First-principles data

Q: What does LAK on r²SCAN geometries give for an O atom (bonded to 1 In, 1 Ga and 2 Zn; 3.85 Å from the defect) at interstitial H (charge -1; as H on metal; nearest metals Zn at 1.6 Å, Ga at 2.0 Å, Zn at 2.2 Å, Zn at 2.8 Å and Ga at 2.9 Å) in a-InGaZnO₄ obtained at a quenching rate of 3 K ps⁻¹ (remark: such values missed their lab check; a learned potential made the glass; usually not the lowest form at this charge)?
A: The ¹⁷O NMR quadrupolar coupling parameter C_Q is -2.40 MHz.